Calculated properties

1. Cu2ZnIn2S5 (C222, No. 21): HSE06+D3 atomic volume 20.4 Å3/atom
2. Sc6Te2S (P2_1/c, No. 14): DFT-PBEsol electrical resistivity of a square nanowire 8 nm wide at room temperature 192.5 μΩ cm
3. ZnInGeAs3(112) surface (Cm, No. 8): DFT-r2SCAN surface energy 0.64 J m-2
4. LiNbO3-type ZnSnO3 (R3c, No. 161): DD-RSH-CAM with spin-orbit coupling computed band-gap energy 4.37 eV [measured: band gap 3.4 eV]
5. LaPt5 (P6/mmm, No. 191): DFT-r2SCAN formation enthalpy -0.83 eV/atom
6. Ba5Au4 (Cmce): r2SCAN, with independent particles Im(ñ) of the film at 248 nm 1.72, optical constant n of the film at a wavelength of 248 nm 1.98
7. CuMg14CdO16 (Pmmm): DFT-HSE06 wavenumber of the most intense infrared band (HSE06) 357 cm-1, band strength A of the most intense infrared absorption with the HSE06 hybrid functional 5349 km/mol per formula unit, total IR intensity per unit volume (HSE06) 63.64 km/mol per Å³, HSE06 intensity of the strongest IR band as a share of the total IR intensity 27 %, HSE06 maximum zone-center phonon frequency without the non-analytical term correction 648 cm-1
8. BaRh6B4 (P6/mmm, No. 191): fully quasi-harmonic phonons in HSE06 (with r2SCAN's k-mesh correction) αV/3 (300 K, full QHA, HSE06) 8.0 ppm/°C
9. D019 Co3Pt: DFT-r2SCAN bulk elastic modulus 229 GPa
10. MgHg2ZnSe4 (I-4), temperature: 300, mass of: Hg, mass: 112.4: Boltzmann equation in r2SCAN+rVV10, with Hg's mass set to 112.4 wave-like tunneling fraction of the lattice thermal conductivity at room temperature from the Boltzmann transport equation in r2SCAN with the mass of one element altered 15.00 %, four-phonon scattering fraction for heat-carrying modes at room temperature from the Boltzmann transport equation with r2SCAN and an altered atomic mass for one element 35.0 %, phonon mean free path at 50% cumulative lattice thermal conductivity at room temperature (BTE, r2SCAN, one element's mass changed) 12.4 nm, κph,a (300 K, r2SCAN BTE, modified mass for one atomic species) 0.86 W m-1 K-1, b-axis lattice thermal conductivity at room temperature (BTE, r2SCAN) with the atomic mass of one element changed 0.86 W m-1 K-1, phonon thermal conductivity in the c direction at room temperature from the BTE with r2SCAN force constants and one element assigned a different mass 1.01 W m-1 K-1
11. Zr2Nb2Rh (I4/mmm): DFT-PBEsol ρ 8.64 g/cm^3, E_compound − E_competing phases -11 meV atom⁻¹, DOS(EF) 0.96 per eV per atom
12. ordered MgSnAs0.5P1.5 (C2, No. 5): DD-r2SCANH with spin-orbit coupling computed band-gap energy 2.13 eV
13. ordered Mg0.25Cd0.75Se(310) surface (P-43m, No. 215): r2SCAN+rVV10 (remark: perhaps lowered by a distortion) surface energy 0.63 J m-2
14. MgCu4In (F-43m, No. 216): DFT-r2SCAN bulk elastic modulus 114 GPa
15. MgZn4S5 (P3m1): perturbation theory (r2SCAN) ε∞ used in AMSET 5.0
16. Na2MgTl (P6_3/mmc, No. 194): DFT-r2SCAN second-highest principal plasma energy divided by the highest 1, flat-surface solar absorptance 42 %, visible light transmittance of a film 200 nm thick 0.00 %, −ε1/ε2 at 555 nm 0.41, optical reflectance for 555 nm light 57 %, polarised reflectance contrast ΔR at 555 nm 17 points